Computed values

Q: What does r²SCAN give for CaHg(CO3)2 (R-3)?
A: The net magnetic moment is 0.00 μB per atom.

Q: What does r²SCAN give for Zr₃C₂H (P3̄m1, No. 164)?
A: The density is 6.37 g/cm³, the energy above competing phases is 79 meV/atom, the cohesive energy is 6.62 eV/atom and the states at Fermi level is 0.38 per eV per atom.

Q: What does Boltzmann equation in r2SCAN give for ScNbO4 (C2/m)?
A: The share of the lattice thermal conductivity that is tunnelling between modes at 300 K by the Boltzmann equation in r2SCAN is 4.89 %, the ratio of the best direction's lattice thermal conductivity to the worst's at 300 K by the Boltzmann equation in r2SCAN is 2.05, the lattice thermal conductivity in its worst direction at 300 K by the Boltzmann equation in r2SCAN is 6.68 W/(m K), the mean width of the phonons, as a share of their frequency, at 300 K by the Boltzmann equation in r2SCAN is 2.10 % and the mean lattice thermal conductivity in r2SCAN at 300 K is 9.36 W/(m K).

Q: What does HSE give for CuNiF₆ (R3̄, No. 148)?
A: The calculated band gap is 1.47 eV.

Task: estimate the r²SCAN result for Sc₂Zr₃N₄ (R3̄m, No. 166).
Answer: net magnetic moment 0.00 μB per atom

Task: estimate the r²SCAN result for pyrochlore Lu₂Ru₂O₇.
Answer: free path beyond which half of the heat is carried at 300 K by the Boltzmann equation in r2SCAN 42.7 nm and share of the heat-carrying phonons' scattering that is by four-phonon collisions at 300 K by the Boltzmann equation in r2SCAN 13.4 %

Task: estimate the r²SCAN result for zinc gallium sulfide (P4̄2m, No. 111).
Answer: static dielectric constant 8.9

Task: estimate the HSE06+D3 result for GdBiTe₃ (R3m, No. 160) (remark: without scattering by spins).
Answer: lattice thermal conductivity along a at 300 K by the Boltzmann equation in HSE06 3.17 W/(m K), lattice thermal conductivity along b at 300 K by the Boltzmann equation in HSE06 3.17 W/(m K), lattice thermal conductivity along c at 300 K by the Boltzmann equation in HSE06 1.85 W/(m K), lattice thermal conductivity in its best direction at 300 K by the Boltzmann equation in HSE06 3.17 W/(m K) and mean lattice thermal conductivity with one isotope of each element at 300 K by the Boltzmann equation in HSE06 2.76 W/(m K)

Q: What does r²SCAN give for Ca₃Fe₂Re₂O₁₂ (P1, No. 1)?
A: The net magnetic moment is 0.42 μB per atom.

Q: What does r²SCAN give for Sc₅Ga₃(101̄) surface (C2/m, No. 12)?
A: The surface energy is 1.37 J/m².

Task: estimate the r2SCAN+U, with independent particles result for Cu₂CoO₄ (Fd3̄m, No. 227).
Answer: film's extinction coefficient k at 248 nm 0.98 and film's refractive index n at 248 nm 1.46

Experiment gives CuI (F-43m) a formation enthalpy of -68 kJ/mol (cubic, 298 K).
Task: estimate the r2SCAN+rVV10 result for γ-cuprous iodide.
Answer: formation energy -0.17 eV per atom